First-principles data

According to HSE06-D3//r²SCAN+rVV10, GaMe3 adsorbed on β-Si3N4(0001) with 6.0 NH2 and 6.0 NH per nm² (molecular adsorption, coverage 0.67 nm⁻²) (remark: not checked against measurements) has an E_ad (negative values indicate attraction to the surface) of -1.14 eV.